First-principles data

## transfer of one hydrogen atom from a ligand of adsorbed Rh(acac)3 onto the Rh(211) surface to leave adsorbed Rh(CH₃C(O)CHC(CH₂)O)(acac)2, acac: acetylacetonate
r2SCAN+rVV10//rev-vdW-DF2 results
remark: the same calculation in rev-vdW-DF2 missed its lab check; the slab's lower magnetic state isn't used
activation energy (Ea) relative to the adsorbed reactant state: 0.23 eV
apparent activation energy relative to the gas-phase reactant: -3.26 eV

## H-transfer step from adsorbed CH₂CCH to the Mo(111) surface, CH₂CCH* → CH₂CC* + H*
r2SCAN+rVV10//rev-vdW-DF2 results
remark: the same calculation in rev-vdW-DF2 missed its lab check
activation energy (Ea) relative to the adsorbed reactant state: 0.53 eV

## reaction Ti(N(CH3)2)3(Cp)* → Ti(N(CH3)2)2(Cp)* + N(CH3)2* on Al-terminated γ-TiAl(110)
RPBE//rev-vdW-DF2 results
remark: may include the slab's own magnetism; the reactant is unbound in this method, so this means little
activation energy (Ea) relative to the adsorbed reactant state: 0.90 eV

## 1,3-cyclohexadiene dissociation (C6H8* → cyclo-CH₂CHCHCHCHCH* + H*) on Ru(0001), chd: 1,3-cyclohexadiene
RPBE//rev-vdW-DF2 results
activation energy (Ea) relative to the adsorbed reactant state: 0.10 eV
apparent activation energy relative to the gas-phase reactant: -0.62 eV

## H loss from Si₃H₈* to form SiH₃SiH₂SiH₂* and H* on the Si-terminated (111) facet of C54-type TiSi₂ already bearing 10.3 Cl adatoms per nm², 1.36 nm² of surface per periodic cell
RPBE//rev-vdW-DF2 results
remark: the surface itself rearranges; the layer rearranges into a lower form than its reference; an adsorbed state may be short-lived; it may split as it lands; the layer has a lower arrangement that the search missed; counts from the reactant's rearranged layer; the top may be too high, as its layer is in a higher form than the reactant's; may include a further rebuilding of the surface; the reactant is unbound in this method, so this means little
activation energy (Ea) relative to the adsorbed reactant state: 2.95 eV

## MoO₂Cl₂* dissociation into MoOCl₂* and O* on the Si-terminated (112) surface of tetragonal MoSi₂ with 8.1 preadsorbed Cl atoms per nm², 1.24 nm² of surface per periodic cell
rev-vdW-DF2 results
remark: this method missed its lab check on clean surfaces' barriers; the surface itself rearranges; the layer rearranges into a higher form than its reference, and a lower one may exist; it may split as it lands; the layer has a lower arrangement that the search missed; may include a further rebuilding of the surface
activation energy (Ea) relative to the adsorbed reactant state: 0.30 eV

## reaction HMe-amd* → Me-amd* + H* on Ni(111), HMe-amd: N,N'-dimethylacetamidine, Me-amd: N,N'-dimethylacetamidinate
optB88-vdW//rev-vdW-DF2 results
remark: the same calculation in rev-vdW-DF2 missed its lab check
activation energy (Ea) relative to the adsorbed reactant state: 0.58 eV
apparent activation energy relative to the gas-phase reactant: -1.06 eV

## H-transfer step from adsorbed CHCHCHCCHO to the Ir(111) surface, CHCHCHCCHO* → CCHCHCCHO* + H*
optB88-vdW//rev-vdW-DF2 results
remark: the same calculation in rev-vdW-DF2 missed its lab check
activation energy (Ea) relative to the adsorbed reactant state: 0.61 eV

## the reaction AlH3Cl* → AlH3* + Cl* on Al/Co-terminated CoAl(110)
optB88-vdW//rev-vdW-DF2 results
remark: the same calculation in rev-vdW-DF2 missed its lab check
activation energy (Ea) relative to the adsorbed reactant state: 0.14 eV

## CH₂CH_ads → CH₂C_ads + H_ads on aluminum-terminated RuAl(100)
r2SCAN+rVV10//rev-vdW-DF2 results
remark: the same calculation in rev-vdW-DF2 missed its lab check
activation energy (Ea) relative to the adsorbed reactant state: 1.02 eV

## Cl elimination from adsorbed cyclo[CH(SiCl₃)CHCHCHCH] to adsorbed cyclo[CH(SiCl₂)CHCHCHCH] plus adsorbed Cl on the Si-terminated NiSi₂(111) surface
optB88-vdW//rev-vdW-DF2 results
remark: the same calculation in rev-vdW-DF2 missed its lab check
activation energy (Ea) relative to the adsorbed reactant state: 1.36 eV
apparent activation energy relative to the gas-phase reactant: -0.21 eV

## AlH(CH₃)₂I* → AlH(CH₃)₂* + I* on the Al-terminated θ-CuAl₂(001) surface
optB88-vdW//rev-vdW-DF2 results
remark: the same calculation in rev-vdW-DF2 missed its lab check
activation energy (Ea) relative to the adsorbed reactant state: 0.05 eV

## H-elimination step cyclo[C(O)CCHCHCHCHCHCH]* → cyclo[C(O)CCCHCHCHCHCH]* + H* on an Cu(111) slab
RPBE//rev-vdW-DF2 results
activation energy (Ea) relative to the adsorbed reactant state: 1.30 eV

## IrCl(CO)* -> Ir(CO)* + Cl* on IrSi(011) with Si termination, in the b < a < c setting
rev-vdW-DF2 results
remark: this method missed its lab check
activation energy (Ea) relative to the adsorbed reactant state: 0.42 eV

## loss of one Cl atom from adsorbed SiCl₃ to the surface, forming SiCl₂* and Cl*, on Si-terminated WSi₂(112) in the tetragonal phase
optB88-vdW//rev-vdW-DF2 results
remark: the same calculation in rev-vdW-DF2 missed its lab check
activation energy (Ea) relative to the adsorbed reactant state: 0.35 eV

## AlBrCl* dissociation to AlCl* + Br* on the Al₃Sc(111) surface exposing both Al and Sc
RPBE//rev-vdW-DF2 results
activation energy (Ea) relative to the adsorbed reactant state: 0.11 eV